formula, symmetry, system, functional, lowest Γ-point phonon frequency excluding acoustic modes (imaginary reported as negative) [cm-1]
NbAu2, P6/mmm, at 12 GPa, optB88-vdW, 55.15